elemental silicon (Si), complex of substitutional arsenic and substitutional zinc, charge 0, spin 1/2, about Cs symmetry, nucleus: Si with 4 Si at 2.36 to 2.37 Å, 3.83 Å from the atom with the most spin, mean of 2 alike; r2SCAN on HSE06 geometries (remark: the isotropic part lacks core polarization); isotropic ²⁹Si hyperfine coupling a -13.9 MHz; axial ²⁹Si hyperfine coupling b (A∥ = a + 2b) -4.18 MHz